Crystal & Symmetry & Method & Result \\
\hline
ScZrGa & Fmmm & r²SCAN & shortest Ga–Ga distance 2.79 Å; closest Sc–Ga contact distance 2.84 Å; closest Zr–Ga contact distance 2.92 Å \\
Ti4Al5 & I4/mmm & r²SCAN & shortest Al–Al distance 2.75 Å; closest Ti–Al contact distance 2.75 Å \\